{"formula": "Cr3InN4", "sg": "Pm-3m", "xc": "DFT-LDA", "remark": "not the ground state", "ΔEf [eV per atom]": -0.15}
{"formula": "TaSi₃C₂Ge₂", "sg": "P3m1", "xc": "PET-OMat-S (machine-learned potential)", "remark": "doubtful: it includes the strain energy of another functional's geometry", "ΔEf [eV per atom]": 0.19}
{"formula": "TaW2", "sg": "I4/mmm", "xc": "GGA-PBEsol", "ΔEf [eV per atom]": -0.11}
{"formula": "MnZnF₄", "sg": "Cmmm", "xc": "GGA-PBE", "ΔEf [eV per atom]": -2.33}